Calculated properties

* Li6Cu5AuAs2OCl2 in P4/mmm, tetragonal: SCAN formation enthalpy -1.00 eV atom⁻¹
* BaMn2N2 in I4/mmm, tetragonal, (001) surface plane: r2SCAN surface energy per unit area 0.77 J/m²
* potassium copper trichloride in Ibam, orthorhombic: r2SCAN+U calculated density 2.92 g/cm³; vs measured: KCuCl3 (monoclinic, P21/c): density = 2.86 g/cm³
* Ge2WSe7 in I4/mcm, tetragonal: r2SCAN+rVV10 calculated electronic band gap 0.00 eV
* AlSi3C3N in P3m1, trigonal: r2SCAN shear modulus of elasticity 177 GPa, Young's modulus E 419 GPa
* BaBiSnF7 in Pca21: r2SCAN V/N 16.6 Å³/atom
* Ag2S in P1, no spin: r2SCAN+rVV10 calculated density 6.66 g/cm³, cohesive energy per atom 3.21 eV atom⁻¹; vs measured: Ag2S (P21/c): cohesive energy = 3.03 eV per atom (heats of formation); Ag2S (α, monoclinic, P21/c): density = 7.26 g/cm³ (X-ray)
* Hf2SnO6 in P2_1/c, monoclinic: r2SCAN+rVV10 calculated density 9.09 g/cm³, formation energy ΔEcp relative to the most competing phases 41 meV per atom